First-principles data

An antimony-on-tin substitution (site 3 of 3) in Ti2Sn3S5Se5 (space group No. 156) (11.1% Sb) was studied in PBE+D3(BJ) (remark: doubtful), where its total spin magnetic moment of the cell equals 0.223 μB and its highest spin magnetic moment among all atomic sites equals 0.026 μB.